DFT results

1L-MoSeTe/1L-PtSTe
functional: HSE06 with r2SCAN's spin-orbit shift
calculated energy gap of PtSTe: 1.230 eV
calculated energy gap of MoSeTe: 1.592 eV

Fm-3m SnTe(110) on R-3m Sr3V2O8(01-12)
functional: r2SCAN+rVV10
separation work: 0.53 J/m²
shortest film–substrate distance: 2.13 Å
interface dipole: 1.24 eV

Al0.1875Ga0.8125As0.25Sb0.75/In0.625Ga0.375As0.8125Sb0.1875 heterojunction, strained to GaSb (001)
functional: HSE06 with spin–orbit coupling
Ec(In0.625Ga0.375As0.8125Sb0.1875) - Ec(Al0.1875Ga0.8125As0.25Sb0.75): -0.659 eV
Ev(Al0.1875Ga0.8125As0.25Sb0.75) - Ev(In0.625Ga0.375As0.8125Sb0.1875): 0.201 eV
calculated energy gap of Al0.1875Ga0.8125As0.25Sb0.75: 0.580 eV
calculated energy gap of In0.625Ga0.375As0.8125Sb0.1875: 0.123 eV

LuIr2(111) [Fd-3m]/MgSe2(100) [Pa-3] interface
functional: r2SCAN+rVV10 with HSE06 band edges
remark: this method failed a lab check: a barrier's change between two metals on one substrate
barrier height ΦBn: 1.46 eV
barrier height ΦBp: 1.21 eV

Al/CdSe(10-10)
functional: r2SCAN
interfacial energy γ: 0.56 J/m²

Fd-3m MgAl2O4(111) on P63mc GaN(11-20)
functional: r2SCAN+rVV10 with HSE06 band edges
Ev(MgAl2O4) - Ev(GaN): -0.75 eV
Ec(MgAl2O4) - Ec(GaN): 3.32 eV

Cs2PbCl6(110) [Fm-3m]/InSe(0001) [R3m]
functional: r2SCAN+rVV10 with HSE06 band edges
Ev(Cs2PbCl6) - Ev(InSe): -2.37 eV
Ec(Cs2PbCl6) - Ec(InSe): -1.07 eV

ML HfS2 on an Au(100) electrode
functional: r2SCAN+rVV10
unrelaxed work of separation W_sep: 0.631 J/m²
interfacial spacing: 2.632 Å
WF of the contact: 5.170 eV
change in E_vac after adding the 2D layer: -0.037 eV

crystalline AlTi on amorphous Al2O3 with 4.5 O/nm² between them
functional: r2SCAN
remark: a learned potential made the glass; this method failed its lab check
effective work function (EWF): 3.740 eV

crystalline RuTi gate on a-ZrO2, interfacial oxygen 7 nm⁻²
functional: r2SCAN with HSE06 band edges
remark: a learned potential made the glass; doubtful
barrier height ΦBp: 3.968 eV

MgGeP2(001) [I-42d]/CuBr(100) [F-43m]
functional: HSE06
remark: not checked against measurements
Ev(MgGeP2) - Ev(CuBr): -0.92 eV
Ec(MgGeP2) - Ec(CuBr): -1.02 eV

Ta2C/c-BN(110)
functional: r2SCAN with HSE06 band edges
remark: this method failed its lab check
barrier height ΦBn: 3.15 eV
barrier height ΦBp: 2.63 eV

TaSi2(0001) [P6422] covered by Al(111) [Fm-3m]
functional: r2SCAN+rVV10
separation work: 3.30 J/m²
shortest film–substrate distance: 2.72 Å
junction contact potential: -0.21 eV

Ti3Bi gate on a-HfO2
functional: r2SCAN with HSE06 band edges
remark: a learned potential made the glass; doubtful
barrier height ΦBp: 4.45 eV

TiTe2(0001) [P-3m1] covered by PdCu3(111) [Pm-3m]
functional: r2SCAN+rVV10
separation work: 1.24 J/m²
shortest film–substrate distance: 2.56 Å
junction contact potential: -0.04 eV

Re/Ga2AsP(001)
functional: r2SCAN with HSE06 band edges
remark: this method failed a lab check: a barrier's change between two contacts on one III–V crystal; this method failed a lab check: a barrier's change between two nitrides or other such compounds on Si or Ge
barrier height ΦBn: 0.98 eV
barrier height ΦBp: 0.82 eV

MoSi2 on AlGaN2(000-1)
functional: r2SCAN
interfacial energy γ: 2.25 J/m²

Ge(100) [Fd-3m]/MgSiAs2(001) [I-42d], coincidence cell 2
functional: HSE06
remark: this method missed its lab check
Ev(Ge) - Ev(MgSiAs2): 1.71 eV
Ec(Ge) - Ec(MgSiAs2): 0.67 eV

Si2N2O(110) [Cmc21]/HfO2(010) [Pbca]
functional: r2SCAN+rVV10 with HSE06 band edges
Ev(Si2N2O) - Ev(HfO2): 0.95 eV
Ec(Si2N2O) - Ec(HfO2): 1.59 eV

V/GaAs(110)
functional: r2SCAN
interfacial energy γ: 0.25 J/m²

crystalline Ta3MoC4 gate on a-HfO2, interfacial oxygen 4.5 nm⁻²
functional: r2SCAN
remark: a learned potential made the glass
separated-electrode WF: 6.704 eV

YOF(0001) [R-3m] covered by Ta5Si3(211) [I4/mcm]
functional: r2SCAN+rVV10
remark: this method failed a lab check: work of separation
separation work: 0.85 J/m²

Fm-3m La(111) on R-3m PdCoO2(0001)
functional: r2SCAN+rVV10
separation work: 5.48 J/m²
shortest film–substrate distance: 2.25 Å
junction contact potential: -4.51 eV

Mo2B on Ge(110)
functional: r2SCAN with HSE06 band edges
remark: this method failed its lab check
barrier height ΦBn: 0.41 eV
barrier height ΦBp: 0.24 eV

a-Si0.6Be0.4O1.6/4H-SiC stack
functional: dielectric-dependent PBE0
remark: a learned potential made the glass
calculated insulator band gap: 9.267 eV

CoAl/Ge(111)
functional: r2SCAN
interfacial energy γ: 1.12 J/m²

a-Si0.6Al0.4O1.8/Ge stack
functional: dielectric-dependent PBE0
remark: a learned potential made the glass; this method failed its lab check
calculated insulator band gap: 8.709 eV

H as an interstitial at the interface of NiGe(101) on Ge(111), 1.79×10¹⁴ per cm²
functional: r2SCAN
remark: an idealized interface; this method failed its lab check
ΔE_seg (bulk Ge → interface): -1.61 eV
impurity segregation energy (interface minus bulk NiGe): -0.73 eV
ΔE for impurity transfer (bulk Ge → bulk NiGe): -0.87 eV

PtGe(001) [Pnma]/SrTiN2(001) [P4/nmm] interface
functional: r2SCAN+rVV10 with HSE06 band edges
remark: this method failed a lab check: a barrier's change between two metals on one substrate
barrier height ΦBn: 0.24 eV
barrier height ΦBp: 1.67 eV

ZrOs on Ga2AsP(001)
functional: r2SCAN with HSE06 band edges
remark: this method failed its lab check
barrier height ΦBn: 0.91 eV
barrier height ΦBp: 0.90 eV

monolayer TiS3 on 1T-TaS2
functional: r2SCAN+rVV10 with HSE06 band edges
remark: this method failed a lab check: a barrier's change between two contacts, against spectra
barrier height ΦBn: 0.59 eV
barrier height ΦBp: 0.526 eV

Ag(111) on Ta2O5(110) (B-type pentoxide structure)
functional: r2SCAN+rVV10
remark: this method failed a lab check: a work of adhesion's change between two substrates
ideal work of separation (W_sep): 0.79 J/m²
min(W_sep, 2γ_metal): 0.79 J/m²
Young's contact angle: 111 °